Computed values

Compound & System & Functional & Remark & Result \\
\hline
bare ruthenium(0001) & reaction HfCp(NMe2)3 → C11H22HfN3* + H* (by C-H scission; HfCp(NMe2)3 = (cyclopentadienyl)tris(dimethylamido)hafnium) at a full inhibitor layer of CF3COOH (bound by CF3COOH → C2O2F3* + ½ H2; 6.3 per nm²), less one molecule per cell,, surface cell area 1.57 nm², p = 10 Pa & transition-state theory on rev-vdW-DF2//r2SCAN+rVV10 & not checked against measurements; a product has no bond to the surface, and might desorb; the adsorbed precursor is ionized, so this holds only at about one per cell; with estimated vibrations & log10 of the site-normalized net reaction rate in s⁻¹ at 150 °C, with competing channels neglected -18.7; log10 of the site-normalized net reaction rate in s⁻¹ at 250 °C, with competing channels neglected -16.5; log10 of the site-normalized net reaction rate in s⁻¹ at 350 °C, with competing channels neglected -14.9 \\
the 180° domain wall on (10-10) in wurtzite Al0.667Y0.333N & the zigzag inversion boundary IDB*, one random arrangement of 216 sites & PBEsol on r2SCAN+rVV10 geometries & not checked against measurements & domain wall energy per unit area 122 mJ/m²; average domain wall migration barrier per unit area for a one-step advance of a flat wall 322 mJ/m² \\